Simulation summary

With r2SCAN, we obtain for MnCo4Ga3 [Pmmm] an absorption cross section per particle volume (C_abs/V) for a small sphere immersed in water, 400 to 700 nm of 13 μm²/μm³ and an absorption cross section per particle volume (C_abs/V) for a small sphere immersed in water, 700 to 1350 nm of 5.3 μm²/μm³.